Computed values

Rb4CePa3O12 (space group Im-3m) by r2SCAN => formation energy -3.15 eV per atom
Y11Au4In9 (space group Cmmm, No. 65) by r2SCAN => formation energy -0.76 eV per atom
PrMgSn (space group Pnma, No. 62) by r2SCAN => formation energy -0.68 eV per atom
Ni6ZnGe (space group P-6m2, No. 187) by r2SCAN => formation energy -0.16 eV per atom
Ni4ZnIn (space group C2/m) by r2SCAN => formation energy -0.05 eV per atom
WMo3Te4S4 (space group P-6m2, No. 187) by r2SCAN+rVV10 => formation energy -0.54 eV per atom
MoMn3Pt12 (space group P4/mmm, No. 123) by r2SCAN => formation energy -0.46 eV per atom
La3Mo4O16F (space group P-1, No. 2) by r2SCAN => formation energy -2.83 eV per atom